Within LDA, the (110) facet of tetragonal VPdAu intermetallic (I4mm) (5.8 Å film) is found to have a vacuum work function of 4.8 eV.